Simulation summary

Formula, Symmetry, Functional, Result
PdCs2, "P6_3/mmc, no. 194", PBE, calculated minimum vertical gap between the valence and conduction bands 1.10 eV
Tc2MnBaO6, "Pmc2_1, no. 26", r2SCAN+U, volumetric mass density 6.63 g/cm^3; ΔE vs. competing phases 116 meV per atom